Calculated properties

Crystal	Space group	Case	Theory	Remark	Result
clean m-HfO2(-111)	-	etch step *HfF + HF(g) → *HfF-F + H (on 1 O), where F is shared with Hf (HF splitting its H-F bond; once the site has reacted with 1 HF), 1.31 nm² slab cell	r²SCAN+rVV10	-	length of the new Hf-F bond in the product 2.26 Å
gaseous MoCl(OH)	-	name: chloro(hydroxo)molybdenum	binary-encounter-Bethe (BEB) theory on G0W0 levels//ωB97X-D3(BJ)	not checked against measurements	peak total electron-impact ionization cross section 11.5 Å²; electron energy at the peak of the ionization cross section 72 eV
zinc-blende ZnS	F-43m	vacancy of Zn, charge -2, atom: S with 3 Zn at 2.26 Å, 2.2 Å from the defect	HSE06 ΔSCF on r²SCAN geometries	such values missed their lab check, which had only other elements	core-level S 2p binding-energy shift (relative to the perfect crystal) -1.65 eV
BaZrO3	Pm-3m	cubic perovskite structure, in tension along [100], other stresses relaxed	DFT (r2SCAN)	past the first instability in r2SCAN	transverse strain (along [010], at 5% tensile strain) -1.0 %; transverse strain (along [010], at 7.5% tensile strain) -1.4 %; transverse strain (along [010], at 10% tensile strain) -1.8 %; transverse strain (along [010], at 12.5% tensile strain) -2.1 %; transverse strain (along [010], at 15% tensile strain) -2.4 %; transverse strain (along [010], at 17.5% tensile strain) -2.7 %
clean iridium (111) surface	-	ordered monolayer of the carboxylic acid C13H10O2 (R-COOH → RCOO* + ½ H2, R = biphenyl-4-yl), packing density 4.49 molecules/nm², 2 per supercell	optB88-vdW on rev-vdW-DF2 geometries	not checked against measurements; a thicker slab probably binds a little more strongly	reaction energy per molecule (from the uncoated surface and the gas, negative if favourable) -1.73 eV
orthorhombic TiSi2	Fddd	random distribution of Ru on the Ti sublattice, Ti-site fraction 9%, overall site fraction 2.9/100	r²SCAN on PBEsol geometries	-	rough share of the projected density of states at the Fermi level (on Ti) 73 %; rough share of the projected density of states at the Fermi level (on Si) 17 %; rough share of the projected density of states at the Fermi level (on Ru) 10 %
amorphous In-Ga-Zn-O (In:Ga:Zn = 1:3:6)	-	O atom (bonded to 2 Ga and 1 Zn at 1.85 to 1.99 Å), quenched sample no. 7, free of defects	DFT (r2SCAN)	such values missed their lab check; a learned potential made the glass	quadrupole coupling C_Q of ¹⁷O 5.93 MHz; field-gradient asymmetry η 0.27
the gas-phase addition Mo((CH3)3CN)2Cl2 + HCl → Mo((CH3)3CNH)((CH3)3CN)Cl3	-	-	ωB97X-D3(BJ)	-	H-Cl distance (broken bond, in the product) 3.63 Å; H-Cl Mayer bond order (broken bond, in the product) 0.00; Mo-Cl distance (new bond in the product) 2.37 Å; Mo-Cl Mayer bond order (new bond in the product) 1.02; H-N distance (new bond in the product) 1.01 Å; H-N Mayer bond order (new bond in the product) 0.95